Simulation summary

near-interface Ge dangling bond with three Ge back-bonds at HfO$_{2}$/Ge(001), 0.7 Å into the Ge from interface 2, the lower (001) face of Ge against HfO2, total charge 0, reaction: Ge-H + H′2 → Ge-H′ + HH′; HSE06 (remark: one path at one site in one model; an end point may not be fully relaxed; not checked against measurements); energy of the final state relative to the neutral passivated site alone and H2 in the gas 0.11 eV
an O dangling bond (backed by two Hf) near the interface of amorphous HfO2 on monolayer WSe2, 1.2 Å into the amorphous HfO2 from interface 2, total charge 0, reaction: O-H + H′2 → O-H′ + HH′; HISS (remark: one path at one site in one model; an end point may not be fully relaxed; not checked against measurements); energy of the final state relative to the neutral passivated site alone and H2 in the gas 0.33 eV